YLuCl6 (C2), sheet, 2 layers
functional: HSE06@PBE
calculated band gap: 6.5 eV

ZrPbS₂F₂ (P4mm), freestanding sheet, 1L nanosheet
functional: HSE06@PBE
calculated band gap: 2.8 eV